Computed values

At the r²SCAN+rVV10 level, zirconium on the boron site in freestanding monolayer h-BN (remark: depends on the cell's size; a lower bound, as the guest's own compounds aren't counted; not checked against measurements) shows an uncharged-defect formation energy (B-rich, μ_Zr from bulk hcp Zr) of 4.08 eV and an uncharged-defect formation energy (N-rich, μ_Zr from bulk hcp Zr) of 1.39 eV.
At the rev-vdW-DF2 level, substitutional NH3 on the S site in a freestanding 2H-WS2 monolayer (remark: the same atoms are lower as another defect; a lower bound, as the guest's own compounds aren't counted; not checked against measurements) shows an E_f(q=0) under W-rich conditions with N and H from N2 and H2 gas, respectively of 0.83 eV and an E_f(q=0) under S-rich conditions with N and H from N2 and H2 gas, respectively of 2.08 eV.